formula	symmetry	case	method	remark	E_form (EF at midgap) [eV]
AgCuIn2S4	I-42m	Ho on Ag's site, in the growth that favours it most	r2SCAN with HSE06 band edges	further charges may be stable	1.54
chalcopyrite ZnSiP2	I-42d	C on P's site, in the growth that favours it most	r2SCAN with HSE06 band edges	-	1.58